First-principles data

HSE run on hexagonal Ag2In in P-62m, no. 189, Al_In (site 1 of 2), 1 in 9 (remark: doubtful: the k-mesh, or the interpolation on it, may be too coarse) finished: D(E) averaged from about 0.4 eV below to about 0.4 eV above EF = 0.264 states/eV per atom